Computed values

With DFT (r2SCAN), we obtain for KSi3AsS5 [P1] a ΔEf of -0.8 eV atom⁻¹. Calculations on ordered K0.5Na0.5CrS2 [Imma] with DFT (PBE) yield a ΔEf of -0.9 eV atom⁻¹. With DFT (r2SCAN), we obtain for LiZnP [F-43m] a ΔEf of -0.7 eV atom⁻¹. With DFT (PBE), we obtain for CaTi2B6 [P6/mmm] a ΔEf of -0.8 eV atom⁻¹.